{"formula": "UFe2P2", "sg": "P4/nmm, #129", "case": "(001) biaxial strain, ε = +0.5%", "xc": "optB86b-vdW", "density of states within about 0.2 eV of the Fermi level [states/eV per atom]": 0.969, "spin polarisation near the Fermi level [%]": 45.57, "largest spin moment on one atom [μB]": 0.405}
{"formula": "Ta3WCo8", "sg": "R3m, #160", "case": "ferromagnetic configuration", "xc": "LDA", "magnetic moment [μB per atom]": 0.01}
{"formula": "CaSnS3", "sg": "Cmcm", "xc": "HSE12+SOC", "volume [Å³ per atom]": 21.5}
{"formula": "ZrCrGe", "sg": "I4/mmm, #139", "xc": "PBEsol", "remark": "not the ground state; doubtful", "volume [Å³ per atom]": 15.9}
{"formula": "V3Ga3Al2", "sg": "Pmmm, #47", "xc": "PET-OMAD-S (machine-learned potential)", "lowest optical phonon at the zone centre (negative if imaginary) [cm⁻¹]": 112.9}
{"formula": "AuCrS2", "sg": "P2/c, #13", "xc": "r2SCAN", "remark": "not the ground state", "electron effective mass [electron masses]": 0.29}
{"formula": "CaIn2S4", "sg": "I422, #97", "xc": "PBEsol", "hole mass (harmonic mean over directions) [m_e]": 0.714}
{"formula": "ordered Ba0.5Sr0.5F", "sg": "R-3m, #166", "xc": "LDA", "lowest optical phonon at the zone centre (negative if imaginary) [cm⁻¹]": 74.18}
{"formula": "SrHg2Ga2", "sg": "P4/nmm, #129", "case": "(110) biaxial strain, ε = -1%", "xc": "r2SCAN", "volume [Å³ per atom]": 23.5}
{"formula": "Sr2RuZnO6", "sg": "I4/m, #87", "xc": "HSE06", "remark": "without LO-TO splitting", "highest zone-center phonon [cm⁻¹]": 784}
{"formula": "hexagonal U3O8", "xc": "BEEF-vdW", "remark": "doubtful: it includes the strain energy of another functional's geometry", "energy relative to the Cmmm structure [meV/atom]": -3.86}
{"formula": "Ca2Ir4GaSi3", "sg": "P-4m2, #115", "xc": "PBEsol", "formation energy [eV per atom]": -0.85}
{"formula": "Cs3AuGe4", "sg": "Pmmn", "case": "-1.5% uniaxial strain along [010]", "xc": "LDA", "hole mass (harmonic mean over directions) [m_e]": 0.452}
{"formula": "TiCo6Pt5", "sg": "Cmmm", "xc": "AM05", "density of states within about 0.4 eV of the Fermi level [states/eV per atom]": 1.215, "spin polarisation near the Fermi level [%]": -56.51, "largest spin moment on one atom [μB]": 1.548}
{"formula": "InBN2", "sg": "P3m1, #156", "xc": "rev-vdW-DF2", "volume [Å³ per atom]": 13.1}
{"formula": "BNH5Cl", "sg": "Cmc21", "xc": "r2SCAN+rVV10", "median energy of the optical transitions [eV]": 11.18}
{"formula": "Lu6TeO12", "sg": "R-3, #148", "xc": "HSE06", "formation energy [eV per atom]": -3.25}
{"formula": "ScAg5", "sg": "C2/m, #12", "case": "(010) biaxial strain, ε = +1%", "xc": "SG4", "density of states within about 0.2 eV of the Fermi level [states/eV per atom]": 0.480}
{"formula": "chalcopyrite ZnGeAs2", "sg": "I-42d", "xc": "r2SCANh", "theoretical band gap [eV]": 1.08, "experiment": "band gap = 1.15 eV (chalcopyrite, at Γ)"}
{"formula": "Ti", "sg": "R-3m, #166", "case": "-1.6% axial strain in the [1-100] direction", "xc": "TM", "density of states within about 0.2 eV of the Fermi level [states/eV per atom]": 1.190, "mean Fermi velocity [10⁵ m/s]": 2.739}
{"formula": "Tl2AsBi", "sg": "I-42d, #122", "case": "(110) biaxial strain, ε = -2.4%", "xc": "r2SCAN", "volume [Å³ per atom]": 34.7}
{"formula": "MgCdGe", "sg": "F-43m", "case": "+2.25% uniaxial strain along [111], other dimensions held", "xc": "PBEsol", "energy relative to the unstrained cell [meV/atom]": 2.210, "uniaxial stress, positive in tension [GPa]": 1.456}
{"formula": "Co2Ni2GaSb", "sg": "P-6m2, #187", "xc": "r2SCAN", "theoretical band gap [eV]": 0.00}
{"formula": "SbCl5", "sg": "P21/c, #14", "case": "at 1 gigapascals", "xc": "rVV10", "electron effective mass [electron masses]": 0.65}
{"formula": "NaLi2CrF6", "sg": "R-3, #148", "xc": "WC", "largest spin moment on one atom [μB]": 2.750}
{"formula": "InGa3Sb2As2", "sg": "R3m", "case": "at 8 GPa", "xc": "r2SCAN", "density [g/cm³]": 6.090, "mean distance to the nearest neighbour [Å]": 2.457, "mean distance from the Sb site to its 4 nearest neighbours [Å]": 2.560}
{"formula": "Cu3Li", "sg": "Pm-3m, #221", "xc": "r2SCAN", "remark": "doubtful", "mean Fermi velocity [10⁵ m/s]": 8.064}
{"formula": "PbHfS3", "sg": "R-3c", "xc": "HSE06", "density [g/cm³]": 6.913, "mean distance to the nearest neighbour [Å]": 2.586, "lattice constant a [Å]": 6.979, "lattice constant c [Å]": 16.47, "shortest distance from Pb to another atom [Å]": 2.879, "experiment": "PbHfS3 (orthorhombic, Pnma): density = 6.84 g/cm³ (X-ray density)"}
{"formula": "Hg2ZnS2Se", "sg": "I4mm, #107", "case": "in the unit cell of Cd2ZnS2Se", "xc": "r2SCAN", "density of states within about 0.2 eV of the Fermi level [states/eV per atom]": 0.329}
{"formula": "BaSrMg5Ag5", "sg": "Pmmm", "xc": "AM05", "remark": "doubtful: it includes the strain energy of another functional's geometry", "formation energy [eV per atom]": -0.21}
{"formula": "Ga3Sc4BN8", "sg": "P3m1", "xc": "PET-OMat-S (machine-learned potential)", "formation energy [eV per atom]": -0.95}
{"formula": "Zr5CrN6", "sg": "C2/m, #12", "xc": "r2SCAN", "remark": "not the ground state", "mean distance from the Zr site to its 6 nearest neighbours [Å]": 2.283}